Computed values

| compound | symmetry | method | remark | energy of mixing ΔE_mix (reference states: SnSiGe2 and PbSiGe2, both in space group I-42d) [meV atom⁻¹] |
|---|---|---|---|---|
| SnPbSi2Ge4 | I-4 | PBEsol | doubtful: it includes the strain energy of another functional's geometry | 1.734 |